Relaxed structures from a DFT study of SiH3SiH2SiH2 adsorbed on Si-terminated PtSi(011) (axes b < a < c) precovered with 15.8 Si per nm²

They can include metastable forms and reference structures, such as a clean host or a free molecule. Learned potentials proposed many of the starting structures, and made any amorphous part.

A slab (H7Pt48Si76), relaxed in rev-vdW-DF2 with the first 48 atoms held:
131
Lattice="13.2958 0 0 -5.9615 11.8844 0 0 0 30" pbc="T T F"
Si 6.135 1.099 6
Si 12.101 1.52 6
Si 1.321 4.07 6
Si 7.286 4.491 6
Si -3.494 7.041 6
Si 2.472 7.462 6
Si 4.988 10.012 6
Si -2.342 10.433 6
Pt 3.877 0.831 6.859
Pt 8.06 2.352 6.859
Pt -0.938 3.802 6.859
Pt 3.245 5.323 6.859
Pt 7.544 6.773 6.859
Pt -1.569 8.294 6.859
Pt 2.729 9.744 6.859
Pt 6.912 11.265 6.859
Pt 10.164 0.376 7.21
Pt 1.167 1.826 7.21
Pt 5.35 3.347 7.21
Pt 9.648 4.797 7.21
Pt 0.535 6.318 7.21
Pt 4.834 7.768 7.21
Pt -4.279 9.289 7.21
Pt 0.019 10.739 7.21
Si 7.906 0.108 8.069
Si 10.422 2.658 8.069
Si 3.091 3.079 8.069
Si 5.607 5.629 8.069
Si -1.723 6.051 8.069
Si 0.793 8.601 8.069
Si 6.758 9.022 8.069
Si -4.021 11.572 8.069
Si 4.608 0.151 9.099
Si 7.124 2.701 9.099
Si -0.206 3.122 9.099
Si 2.31 5.672 9.099
Si 8.275 6.093 9.099
Si -2.505 8.643 9.099
Si 3.461 9.065 9.099
Si 5.977 11.615 9.099
Pt 0.567 0.984 9.958
Pt 4.866 2.433 9.958
Pt 9.049 3.955 9.958
Pt 0.051 5.405 9.958
Pt 4.234 6.926 9.958
Pt 8.533 8.376 9.958
Pt -0.58 9.897 9.958
Pt 3.719 11.347 9.958
Pt 6.964 0.461 10.301
Pt 11.161 1.956 10.281
Pt 2.111 3.396 10.278
Pt 6.33 4.917 10.303
Pt -2.683 6.378 10.328
Pt 1.509 7.891 10.336
Pt -3.304 10.875 10.279
Pt 5.823 9.383 10.37
Si 2.902 1.287 11.105
Si -1.919 4.249 11.097
Si 4.064 4.64 11.08
Si 6.558 7.22 11.062
Si 1.771 10.199 11.098
Si 8.91 1.689 11.153
Si -0.744 7.632 11.176
Si 7.742 10.638 11.252
Si -0.329 1.264 12.236
Si 5.604 1.729 12.246
Si 3.294 7.162 12.229
Si 9.264 7.612 12.161
Si -1.518 10.229 12.194
Si 4.447 10.525 12.196
Si 8.12 4.205 12.252
Si 0.716 4.684 12.252
Pt 10.673 0.878 12.957
Pt -3.883 9.858 12.974
Pt 0.488 11.475 13.038
Pt 1.574 2.613 13.091
Pt 3.598 0.44 13.239
Pt 7.241 6.347 13.165
Pt 0.962 6.878 13.199
Pt 5.248 8.454 13.181
Pt 2.51 9.303 13.244
Pt -1.251 3.412 13.268
Pt 3.222 4.96 13.316
Pt 9.992 5.605 13.287
Pt 8.153 1.978 13.448
Pt -1.699 8.076 13.396
Pt 6.011 3.704 13.631
Pt 6.833 10.964 13.667
Si -1.03 5.734 14.149
Si 7.587 8.643 14.109
Si 3.826 2.72 14.171
Si 5.062 6.133 14.243
Si 0.274 9.281 14.194
Si 2.8 11.607 14.171
Si 9.897 3.368 14.344
Si 1.366 0.497 14.413
Si 5.677 0.008 15.332
Si 11.31 0.186 15.352
Si 8.864 6.168 15.446
Si -3.23 9.343 15.414
Si 12.074 2.388 15.627
Si 1.117 2.717 15.634
Si 4.667 8.398 15.641
Si 6.792 5 15.724
Si 1.471 6.494 15.651
Si -2.613 11.572 15.721
Si 6.184 2.457 15.814
Si 2.323 8.756 15.786
Si 3.138 4.905 15.921
Si -1.27 8.303 16.032
Si 8.422 1.754 16.129
Si 6.402 9.955 16.114
Si -0.75 6.046 16.438
Si 8.227 8.329 16.447
Si 3.293 11.415 16.488
Si 3.858 2.716 16.568
Si 0.394 9.922 16.637
Si 4.992 6.273 16.703
Si 10.197 3.199 16.773
Si 2.182 1.152 17.22
Si 10.385 5.486 17.2
H -2.762 9.377 18.633
H 0.45 7.365 18.942
Si 9.811 6.319 19.325
H 8.317 6.362 19.432
Si -2.484 8.41 19.743
Si -0.174 8.117 20.076
H 0.527 9.426 20.229
H 10.322 5.358 20.356
H -3.066 8.976 21.003
H 0.016 7.313 21.323

A slab (H7Pt48Si76), relaxed in rev-vdW-DF2 with the first 48 atoms held:
131
Lattice="13.2958 0 0 -5.9615 11.8844 0 0 0 30" pbc="T T F"
Si 6.135 1.099 6
Si 12.101 1.52 6
Si 1.321 4.07 6
Si 7.286 4.491 6
Si -3.494 7.041 6
Si 2.472 7.462 6
Si 4.988 10.012 6
Si -2.342 10.433 6
Pt 3.877 0.831 6.859
Pt 8.06 2.352 6.859
Pt -0.938 3.802 6.859
Pt 3.245 5.323 6.859
Pt 7.544 6.773 6.859
Pt -1.569 8.294 6.859
Pt 2.729 9.744 6.859
Pt 6.912 11.265 6.859
Pt 10.164 0.376 7.21
Pt 1.167 1.826 7.21
Pt 5.35 3.347 7.21
Pt 9.648 4.797 7.21
Pt 0.535 6.318 7.21
Pt 4.834 7.768 7.21
Pt -4.279 9.289 7.21
Pt 0.019 10.739 7.21
Si 7.906 0.108 8.069
Si 10.422 2.658 8.069
Si 3.091 3.079 8.069
Si 5.607 5.629 8.069
Si -1.723 6.051 8.069
Si 0.793 8.601 8.069
Si 6.758 9.022 8.069
Si -4.021 11.572 8.069
Si 4.608 0.151 9.099
Si 7.124 2.701 9.099
Si -0.206 3.122 9.099
Si 2.31 5.672 9.099
Si 8.275 6.093 9.099
Si -2.505 8.643 9.099
Si 3.461 9.065 9.099
Si 5.977 11.615 9.099
Pt 0.567 0.984 9.958
Pt 4.866 2.433 9.958
Pt 9.049 3.955 9.958
Pt 0.051 5.405 9.958
Pt 4.234 6.926 9.958
Pt 8.533 8.376 9.958
Pt -0.58 9.897 9.958
Pt 3.719 11.347 9.958
Pt 6.957 0.453 10.323
Pt 11.155 1.957 10.27
Pt 2.132 3.431 10.328
Pt 6.329 4.923 10.27
Pt 1.506 7.898 10.273
Pt -3.292 10.871 10.253
Pt -2.668 6.389 10.36
Pt 5.818 9.357 10.353
Si 2.895 1.292 11.062
Si -1.904 4.25 11.127
Si 6.597 7.206 11.096
Si 1.763 10.194 11.085
Si 8.894 1.706 11.171
Si 4.069 4.675 11.2
Si -0.762 7.661 11.217
Si 7.743 10.615 11.201
Si 5.554 1.656 12.204
Si 0.739 4.613 12.205
Si 3.278 7.202 12.209
Si 9.316 7.544 12.232
Si -1.505 10.201 12.216
Si 4.432 10.537 12.193
Si -0.337 1.248 12.261
Si 8.174 4.228 12.284
Pt 10.601 0.941 12.931
Pt 0.891 6.886 12.94
Pt -3.868 9.867 12.923
Pt 5.754 3.924 12.978
Pt 0.448 11.456 13.108
Pt 3.584 0.436 13.196
Pt 1.581 2.595 13.194
Pt 5.243 8.443 13.173
Pt 2.492 9.322 13.222
Pt -1.178 3.402 13.296
Pt 7.306 6.331 13.264
Pt 7.915 2.031 13.444
Pt 10.104 5.538 13.358
Pt 3.068 5.089 13.491
Pt -1.667 8.116 13.566
Pt 6.747 10.883 13.551
Si 3.843 2.752 14.053
Si 7.628 8.613 14.061
Si 1.366 0.255 14.226
Si -0.902 5.75 14.199
Si 2.802 11.644 14.163
Si 9.892 3.186 14.309
Si 5.065 6.215 14.264
Si 0.314 9.307 14.317
Si 11.333 0.332 15.318
Si 6.545 3.259 15.409
Si 1.578 6.238 15.39
Si -2.909 9.446 15.43
Si 7.172 5.518 15.635
Si 2.38 8.492 15.649
Si 0.109 11.613 15.633
Si 1.216 2.091 15.708
Si -1.127 2.507 15.674
Si 4.739 8.489 15.67
Si -2.247 11.709 15.668
Si 10.444 5.39 15.898
Si 7.791 1.365 16.035
Si 3.429 5.006 16.136
Si 6.368 10.174 16.089
Si -1.125 8.118 16.211
Si 4.319 2.829 16.307
Si 8.327 8.778 16.302
Si 3.376 11.472 16.48
Si 10.115 3.178 16.722
Si -0.509 5.847 16.659
Si 5.223 6.427 16.735
Si 0.653 9.604 16.804
Si 8.744 6.59 17.028
Si 2.847 1.285 17.361
H 7.002 3.369 18.189
Si 8.46 5.992 19.288
Si 7.169 4.027 19.525
H 4.212 5.248 19.514
H 9.813 5.801 19.9
H 7.799 7.142 19.987
H 7.911 3.068 20.404
Si 5.037 4.408 20.436
H 4.338 3.104 20.645
H 5.154 5.114 21.747

A slab (H7Pt48Si76), relaxed in rev-vdW-DF2 with the first 48 atoms held:
131
Lattice="13.2958 0 0 -5.9615 11.8844 0 0 0 30" pbc="T T F"
Si 6.135 1.099 6
Si 12.101 1.52 6
Si 1.321 4.07 6
Si 7.286 4.491 6
Si -3.494 7.041 6
Si 2.472 7.462 6
Si 4.988 10.012 6
Si -2.342 10.433 6
Pt 3.877 0.831 6.859
Pt 8.06 2.352 6.859
Pt -0.938 3.802 6.859
Pt 3.245 5.323 6.859
Pt 7.544 6.773 6.859
Pt -1.569 8.294 6.859
Pt 2.729 9.744 6.859
Pt 6.912 11.265 6.859
Pt 10.164 0.376 7.21
Pt 1.167 1.826 7.21
Pt 5.35 3.347 7.21
Pt 9.648 4.797 7.21
Pt 0.535 6.318 7.21
Pt 4.834 7.768 7.21
Pt -4.279 9.289 7.21
Pt 0.019 10.739 7.21
Si 7.906 0.108 8.069
Si 10.422 2.658 8.069
Si 3.091 3.079 8.069
Si 5.607 5.629 8.069
Si -1.723 6.051 8.069
Si 0.793 8.601 8.069
Si 6.758 9.022 8.069
Si -4.021 11.572 8.069
Si 4.608 0.151 9.099
Si 7.124 2.701 9.099
Si -0.206 3.122 9.099
Si 2.31 5.672 9.099
Si 8.275 6.093 9.099
Si -2.505 8.643 9.099
Si 3.461 9.065 9.099
Si 5.977 11.615 9.099
Pt 0.567 0.984 9.958
Pt 4.866 2.433 9.958
Pt 9.049 3.955 9.958
Pt 0.051 5.405 9.958
Pt 4.234 6.926 9.958
Pt 8.533 8.376 9.958
Pt -0.58 9.897 9.958
Pt 3.719 11.347 9.958
Pt 6.957 0.448 10.283
Pt 11.148 1.954 10.299
Pt 2.111 3.393 10.281
Pt 6.35 4.932 10.298
Pt -2.689 6.364 10.291
Pt 1.521 7.9 10.301
Pt 5.812 9.367 10.347
Pt -3.305 10.864 10.297
Si 2.905 1.282 11.111
Si 8.887 1.694 11.13
Si -1.912 4.245 11.125
Si 4.073 4.644 11.055
Si 6.563 7.223 11.137
Si -0.745 7.637 11.11
Si 1.761 10.201 11.127
Si 7.742 10.617 11.181
Si -0.377 1.282 12.203
Si 0.744 4.665 12.209
Si 9.27 7.583 12.181
Si -1.551 10.233 12.188
Si 4.38 10.534 12.207
Si 5.603 1.814 12.285
Si 8.055 4.242 12.271
Si 3.324 7.222 12.268
Pt 10.617 0.896 13.002
Pt 0.964 6.9 13.047
Pt -3.874 9.851 13.044
Pt 0.416 11.511 13.04
Pt 1.556 2.568 13.07
Pt 10.079 5.489 13.12
Pt 5.304 8.532 13.219
Pt 3.578 0.468 13.269
Pt -1.173 3.416 13.309
Pt 3.156 4.929 13.254
Pt 7.317 6.369 13.316
Pt -1.711 8.003 13.308
Pt 2.475 9.331 13.318
Pt 8.021 2.014 13.372
Pt 6.81 10.992 13.452
Pt 5.95 3.832 13.805
Si 7.614 8.66 14.129
Si 0.17 9.312 14.129
Si 3.803 2.749 14.203
Si 9.897 3.25 14.242
Si -0.965 5.771 14.177
Si 4.98 6.234 14.168
Si 2.707 11.638 14.212
Si 1.311 0.446 14.356
Si -0.393 11.859 15.347
Si 11.153 0.145 15.393
Si 1.115 6.459 15.546
Si -3.465 9.448 15.54
Si 0.988 2.679 15.598
Si 5.844 9.674 15.576
Si 11.94 2.375 15.676
Si 10.146 5.496 15.694
Si 2.101 8.665 15.733
Si 2.646 4.724 15.796
Si 8.034 6.542 15.784
Si -2.726 11.637 15.762
Si 6.037 2.423 15.893
Si -1.526 8.239 15.909
Si 8.333 1.888 16.021
Si 6.366 4.921 16.09
Si 4.444 6.236 16.462
Si 3.097 11.578 16.538
Si 3.696 2.693 16.624
Si 7.854 8.754 16.647
Si 0.171 9.818 16.57
Si -1.015 6.076 16.731
Si 10.053 3.376 16.761
Si 4.178 8.563 16.879
Si 1.995 1.157 17.226
H 7.2 5.494 18.721
Si 4.155 8.937 19.203
H 4.053 10.389 19.549
H 2.919 8.246 19.701
H 5.065 4.969 19.754
Si 6.354 5.703 19.94
H 7.248 8.746 19.957
Si 6.002 7.998 20.319
H 7.08 5.11 21.105
H 5.767 8.193 21.787

A slab (H7Pt48Si76), relaxed in rev-vdW-DF2 with the first 48 atoms held:
131
Lattice="13.2958 0 0 -5.9615 11.8844 0 0 0 30" pbc="T T F"
Si 6.135 1.099 6
Si 12.101 1.52 6
Si 1.321 4.07 6
Si 7.286 4.491 6
Si -3.494 7.041 6
Si 2.472 7.462 6
Si 4.988 10.012 6
Si -2.342 10.433 6
Pt 3.877 0.831 6.859
Pt 8.06 2.352 6.859
Pt -0.938 3.802 6.859
Pt 3.245 5.323 6.859
Pt 7.544 6.773 6.859
Pt -1.569 8.294 6.859
Pt 2.729 9.744 6.859
Pt 6.912 11.265 6.859
Pt 10.164 0.376 7.21
Pt 1.167 1.826 7.21
Pt 5.35 3.347 7.21
Pt 9.648 4.797 7.21
Pt 0.535 6.318 7.21
Pt 4.834 7.768 7.21
Pt -4.279 9.289 7.21
Pt 0.019 10.739 7.21
Si 7.906 0.108 8.069
Si 10.422 2.658 8.069
Si 3.091 3.079 8.069
Si 5.607 5.629 8.069
Si -1.723 6.051 8.069
Si 0.793 8.601 8.069
Si 6.758 9.022 8.069
Si -4.021 11.572 8.069
Si 4.608 0.151 9.099
Si 7.124 2.701 9.099
Si -0.206 3.122 9.099
Si 2.31 5.672 9.099
Si 8.275 6.093 9.099
Si -2.505 8.643 9.099
Si 3.461 9.065 9.099
Si 5.977 11.615 9.099
Pt 0.567 0.984 9.958
Pt 4.866 2.433 9.958
Pt 9.049 3.955 9.958
Pt 0.051 5.405 9.958
Pt 4.234 6.926 9.958
Pt 8.533 8.376 9.958
Pt -0.58 9.897 9.958
Pt 3.719 11.347 9.958
Pt 6.963 0.461 10.319
Pt 11.154 1.959 10.278
Pt 2.135 3.426 10.326
Pt 6.336 4.929 10.255
Pt 1.511 7.907 10.283
Pt -3.294 10.872 10.258
Pt -2.665 6.386 10.361
Pt 5.815 9.368 10.359
Si 2.894 1.289 11.068
Si -1.901 4.247 11.126
Si 6.59 7.213 11.089
Si 1.753 10.204 11.104
Si 8.89 1.71 11.195
Si 4.074 4.671 11.191
Si -0.755 7.661 11.223
Si 7.746 10.611 11.218
Si 5.564 1.657 12.197
Si 0.744 4.587 12.197
Si 3.273 7.197 12.207
Si 9.298 7.55 12.222
Si -1.488 10.197 12.22
Si 4.394 10.534 12.205
Si -0.335 1.214 12.269
Si 8.161 4.248 12.268
Pt 10.588 0.915 12.934
Pt 5.734 3.917 12.937
Pt 0.907 6.851 12.931
Pt -3.865 9.846 12.933
Pt 0.482 11.506 13.105
Pt 3.597 0.411 13.186
Pt 1.606 2.569 13.175
Pt 5.229 8.453 13.161
Pt 2.458 9.311 13.242
Pt -1.161 3.371 13.29
Pt 10.107 5.559 13.333
Pt 7.279 6.322 13.254
Pt 7.945 2.114 13.494
Pt 3.086 5.062 13.492
Pt -1.626 8.12 13.57
Pt 6.758 10.876 13.582
Si 3.869 2.728 14.049
Si 7.62 8.597 14.065
Si -0.895 5.737 14.181
Si 5.043 6.225 14.243
Si 2.733 11.676 14.175
Si 1.393 0.24 14.274
Si 9.942 3.237 14.309
Si 0.284 9.384 14.37
Si 11.276 0.247 15.34
Si 1.564 6.173 15.372
Si -2.943 9.37 15.444
Si 6.602 3.107 15.511
Si -1.107 2.393 15.637
Si 7.08 5.428 15.606
Si 4.673 8.453 15.646
Si -2.245 11.605 15.637
Si 1.244 2.134 15.697
Si 2.308 8.44 15.655
Si 0.151 11.688 15.66
Si 10.385 5.468 15.854
Si 3.387 4.899 16.135
Si 6.329 10.111 16.098
Si 8.456 1.862 16.189
Si -1.14 8.057 16.199
Si 4.349 2.727 16.315
Si 8.287 8.726 16.318
Si 3.211 11.498 16.475
Si -0.552 5.774 16.64
Si 5.15 6.377 16.692
Si 10.311 3.286 16.794
Si 0.604 9.593 16.82
Si 8.614 6.523 17.017
Si 2.833 1.186 17.314
H 5.811 8.864 18.88
H 5.546 4.768 19.338
Si 8.462 6.037 19.312
H 3.692 7.749 19.31
H 9.187 4.755 19.58
Si 5.087 7.944 19.813
Si 6.231 5.894 20.05
H 9.156 7.138 20.055
H 5.025 8.609 21.152
H 6.272 5.541 21.509

A slab (H7Pt48Si76), relaxed in rev-vdW-DF2 with the first 48 atoms held:
131
Lattice="13.2958 0 0 -5.9615 11.8844 0 0 0 30" pbc="T T F"
Si 6.135 1.099 6
Si 12.101 1.52 6
Si 1.321 4.07 6
Si 7.286 4.491 6
Si -3.494 7.041 6
Si 2.472 7.462 6
Si 4.988 10.012 6
Si -2.342 10.433 6
Pt 3.877 0.831 6.859
Pt 8.06 2.352 6.859
Pt -0.938 3.802 6.859
Pt 3.245 5.323 6.859
Pt 7.544 6.773 6.859
Pt -1.569 8.294 6.859
Pt 2.729 9.744 6.859
Pt 6.912 11.265 6.859
Pt 10.164 0.376 7.21
Pt 1.167 1.826 7.21
Pt 5.35 3.347 7.21
Pt 9.648 4.797 7.21
Pt 0.535 6.318 7.21
Pt 4.834 7.768 7.21
Pt -4.279 9.289 7.21
Pt 0.019 10.739 7.21
Si 7.906 0.108 8.069
Si 10.422 2.658 8.069
Si 3.091 3.079 8.069
Si 5.607 5.629 8.069
Si -1.723 6.051 8.069
Si 0.793 8.601 8.069
Si 6.758 9.022 8.069
Si -4.021 11.572 8.069
Si 4.608 0.151 9.099
Si 7.124 2.701 9.099
Si -0.206 3.122 9.099
Si 2.31 5.672 9.099
Si 8.275 6.093 9.099
Si -2.505 8.643 9.099
Si 3.461 9.065 9.099
Si 5.977 11.615 9.099
Pt 0.567 0.984 9.958
Pt 4.866 2.433 9.958
Pt 9.049 3.955 9.958
Pt 0.051 5.405 9.958
Pt 4.234 6.926 9.958
Pt 8.533 8.376 9.958
Pt -0.58 9.897 9.958
Pt 3.719 11.347 9.958
Pt 6.953 0.447 10.279
Pt 11.155 1.96 10.28
Pt 2.112 3.39 10.291
Pt 6.352 4.927 10.296
Pt -2.69 6.37 10.292
Pt 1.509 7.904 10.318
Pt -3.314 10.865 10.299
Pt 5.827 9.363 10.368
Si 2.901 1.279 11.122
Si 8.891 1.701 11.118
Si -1.911 4.25 11.123
Si 4.08 4.642 11.051
Si -0.755 7.644 11.128
Si 1.77 10.204 11.124
Si 6.583 7.209 11.158
Si 7.73 10.633 11.246
Si -0.38 1.265 12.211
Si 0.755 4.672 12.202
Si 3.291 7.18 12.206
Si 9.27 7.611 12.194
Si -1.554 10.252 12.189
Si 4.431 10.541 12.207
Si 5.602 1.806 12.267
Si 8.055 4.289 12.266
Pt 10.623 0.93 12.958
Pt -3.884 9.867 13.025
Pt 0.427 11.521 13.021
Pt 1.543 2.561 13.115
Pt 10.079 5.53 13.127
Pt 0.991 6.906 13.075
Pt 5.224 8.418 13.152
Pt 3.585 0.491 13.305
Pt -1.166 3.446 13.31
Pt 3.172 4.934 13.256
Pt -1.671 8.045 13.338
Pt 2.497 9.354 13.297
Pt 8.049 2.031 13.362
Pt 7.338 6.432 13.381
Pt 6.732 10.966 13.623
Pt 5.97 3.807 13.728
Si 3.807 2.766 14.25
Si 9.906 3.29 14.241
Si -0.948 5.792 14.178
Si 4.991 6.132 14.225
Si 7.584 8.738 14.235
Si 0.217 9.345 14.185
Si 2.721 11.671 14.177
Si 1.315 0.42 14.34
Si 5.676 0.035 15.332
Si 11.187 0.279 15.386
Si 0.96 2.946 15.534
Si 4.402 8.451 15.538
Si -3.408 9.434 15.506
Si 1.133 6.533 15.578
Si 11.948 2.487 15.717
Si 10.175 5.564 15.681
Si -2.601 11.587 15.721
Si 6.109 2.474 15.832
Si 2.732 4.857 15.776
Si 8.079 6.626 15.81
Si 2.068 8.737 15.836
Si -1.446 8.29 15.939
Si 8.387 1.936 16.018
Si 6.404 5.014 16.036
Si 6.12 10.027 16.01
Si 3.14 11.606 16.515
Si 3.859 2.901 16.688
Si -0.976 6.103 16.745
Si 4.508 6.338 16.651
Si 0.191 9.944 16.657
Si 2.129 1.319 16.85
Si 10.058 3.467 16.788
Si 8.021 8.778 16.799
H 1.807 4.909 18.402
H 7.491 11.496 18.647
Si 1.133 0.723 18.888
H -1.165 2.896 18.992
H 2.21 0.228 19.803
Si 0.069 2.614 19.792
Si 1.472 4.497 19.8
H 2.745 4.178 20.516
H 0.801 5.64 20.489
H -0.347 2.3 21.197

A slab (Pt48Si73), relaxed in rev-vdW-DF2 with the first 48 atoms held:
121
Lattice="13.2958 0 0 -5.9615 11.8844 0 0 0 30" pbc="T T F"
Si 6.135 1.099 6
Si 12.101 1.52 6
Si 1.321 4.07 6
Si 7.286 4.491 6
Si -3.494 7.041 6
Si 2.472 7.462 6
Si 4.988 10.012 6
Si -2.342 10.433 6
Pt 3.877 0.831 6.859
Pt 8.06 2.352 6.859
Pt -0.938 3.802 6.859
Pt 3.245 5.323 6.859
Pt 7.544 6.773 6.859
Pt -1.569 8.294 6.859
Pt 2.729 9.744 6.859
Pt 6.912 11.265 6.859
Pt 10.164 0.376 7.21
Pt 1.167 1.826 7.21
Pt 5.35 3.347 7.21
Pt 9.648 4.797 7.21
Pt 0.535 6.318 7.21
Pt 4.834 7.768 7.21
Pt -4.279 9.289 7.21
Pt 0.019 10.739 7.21
Si 7.906 0.108 8.069
Si 10.422 2.658 8.069
Si 3.091 3.079 8.069
Si 5.607 5.629 8.069
Si -1.723 6.051 8.069
Si 0.793 8.601 8.069
Si 6.758 9.022 8.069
Si -4.021 11.572 8.069
Si 4.608 0.151 9.099
Si 7.124 2.701 9.099
Si -0.206 3.122 9.099
Si 2.31 5.672 9.099
Si 8.275 6.093 9.099
Si -2.505 8.643 9.099
Si 3.461 9.065 9.099
Si 5.977 11.615 9.099
Pt 0.567 0.984 9.958
Pt 4.866 2.433 9.958
Pt 9.049 3.955 9.958
Pt 0.051 5.405 9.958
Pt 4.234 6.926 9.958
Pt 8.533 8.376 9.958
Pt -0.58 9.897 9.958
Pt 3.719 11.347 9.958
Pt -3.288 10.874 10.25
Pt 6.957 0.456 10.325
Pt 11.155 1.958 10.274
Pt 2.133 3.433 10.33
Pt 6.33 4.923 10.269
Pt 1.508 7.897 10.277
Pt 5.814 9.36 10.344
Pt -2.668 6.392 10.354
Si 2.895 1.292 11.069
Si -1.907 4.253 11.118
Si 6.588 7.209 11.087
Si 1.758 10.194 11.085
Si 8.896 1.699 11.175
Si 4.072 4.672 11.201
Si -0.756 7.653 11.221
Si 7.747 10.611 11.19
Si 5.557 1.653 12.211
Si 0.74 4.619 12.217
Si 3.275 7.195 12.217
Si 9.312 7.553 12.223
Si -1.5 10.19 12.223
Si 4.426 10.538 12.195
Si -0.337 1.245 12.258
Si 8.166 4.218 12.276
Pt 10.597 0.937 12.942
Pt -3.866 9.87 12.918
Pt 5.753 3.927 12.985
Pt 0.884 6.888 12.962
Pt 0.453 11.449 13.117
Pt 3.59 0.424 13.2
Pt 1.586 2.59 13.187
Pt 7.304 6.323 13.236
Pt 5.24 8.441 13.165
Pt 2.491 9.317 13.22
Pt -1.182 3.392 13.276
Pt 10.102 5.535 13.312
Pt 7.91 2.031 13.442
Pt 3.073 5.087 13.486
Pt 6.752 10.885 13.52
Pt -1.678 8.103 13.565
Si 7.618 8.609 14.025
Si 3.849 2.744 14.053
Si 1.371 0.247 14.228
Si -0.925 5.728 14.21
Si 2.801 11.641 14.166
Si 9.893 3.19 14.282
Si 5.096 6.201 14.27
Si 0.31 9.286 14.31
Si 11.343 0.309 15.339
Si 6.572 3.31 15.437
Si 1.607 6.24 15.426
Si -2.911 9.392 15.468
Si 2.415 8.495 15.649
Si 0.111 11.612 15.644
Si 1.202 2.095 15.695
Si -1.144 2.509 15.667
Si 7.297 5.566 15.675
Si 4.775 8.504 15.681
Si -2.258 11.677 15.675
Si 10.195 5.499 15.874
Si 7.805 1.391 16.042
Si 3.491 5.029 16.126
Si 6.445 10.159 16.06
Si -1.12 8.05 16.22
Si 4.341 2.836 16.302
Si 8.314 8.625 16.257
Si 3.37 11.47 16.482
Si -0.519 5.744 16.598
Si 10.083 3.22 16.684
Si 5.295 6.44 16.732
Si 0.648 9.575 16.78
Si 2.841 1.298 17.341
Si 8.69 6.562 17.412
